{"formula": "Si(111):H with one H per top Si", "case": "etch step (*Si)SiCl3 + H(g) → *Si• + SiHCl3(g) (H• breaking the last Si-Si back bond), 1.15 nm² supercell", "xc": "r2SCAN+rVV10", "zero-point correction to the reaction energy (from the separated reactants to the separated products) [eV]": 0.20}